Computed values

Calculations on tetragonal InZr₃ (P4/mmm, No. 123) with r2SCAN+rVV10 yield a shear modulus of 40 GPa and a Young's modulus of 105 GPa.